Simulation summary

[HSE] Sc5ZrIn4 in P4/mmm, (110) surface plane, 7.0 Å thick: density of states within about 0.2 eV of the Fermi level = 0.708 states/eV per atom
[r²SCAN] Ti6CN2 in P42/mnm, P_{N}, substitution level 1/8: density of states within about 0.4 eV of the Fermi level = 0.514 states/eV per atom
[r²SCAN] Sc5SeS5 in P-1, Al substituting for Sc (site 2 of 3), 1 in 15: density of states within about 0.4 eV of the Fermi level = 0.382 states/eV per atom
[r²SCAN] PtZnAg7 in Imm2: density of states within about 0.4 eV of the Fermi level = 0.244 states/eV per atom, energy of mixing from PtZn8 and PtAg8 in the I4/mmm structure = -6.142 meV/atom
[GGA-PBEsol] Sr2Mn4Si3Ge in Amm2: volume = 17.2 Å³ per atom
[PBEsol+DMFT] V4Ni2P3 in Amm2, (010) surface plane, 5.2 Å thick: largest lasting moment of a d shell in the paramagnet = 1.035 μB, largest instantaneous moment of a d shell = 2.175 μB, mass enhancement of the quasiparticles = 1.837
[r²SCAN] Sr6N2OF3 in C2/m, neutral Cu interstitial, 36-atom cell: density of states within about 0.4 eV of the Fermi level = 0.112 states/eV per atom
[LDA] SnSi6 in C2/m, V_{Sn}⁰, periodic cell with 42 atoms (remark: doubtful: the moment doesn't fit the electron count, so bands are partly filled on this k-mesh): net spin moment of the cell = 1.172 μB, largest spin moment on one atom = 0.126 μB
[r²SCAN] AlPt5P in P4/mmm: density of states within about 0.4 eV of the Fermi level = 0.190 states/eV per atom
[GGA-PBEsol] TiVPt3Si5 in P3m1, Ag substituting for Pt (site 3 of 3), 1 in 9: substitution energy = 2.73 eV
[r2SCAN+D3(BJ)-ATM] Ti4ZnInN2 in P-6m2, S substituting for N, 1 in 8: substitution energy = 2.17 eV
[GGA-PBEsol] Ta2Nb2Ir5 in Immm: theoretical band gap = 0.00 eV
[r²SCAN] Zr2RuPt3Si4 in P-4m2, Nb_{Zr}, substitution level 1/8: lattice constant a = 3.890 Å, lattice constant c = 10.51 Å, mean distance from the doped site to its 12 nearest neighbours = 2.972 Å, change in volume per atom = -0.470 %
[HSE] Hf2Pt3 in I4/mmm (remark: doubtful: it includes the strain energy of another functional's geometry): formation energy = -1.27 eV per atom
[PBEsol+D3(BJ)] Mg2C3 in Pnnm, (100) surface, 10.5 Å film (remark: doubtful: it includes the strain energy of another functional's geometry): surface energy = 1.73 J/m²
[optB88-vdW] NbSn in Cmcm, (001) surface plane, 17.7 Å thick (remark: doubtful: it includes the strain energy of another functional's geometry): surface energy = 1.78 J/m²